First-principles data

| Formula | Symmetry | Functional | Remark | Result |
|---|---|---|---|---|
| Ge2MgSSe2 | P-3m1 | DFT (PBEsol) | - | hole mass (harmonic mean over directions) 0.198 m_e |
| KScTe2 | P63/mmc | DFT (r2SCAN) | without LO-TO splitting | top optical phonon 246 cm⁻¹ |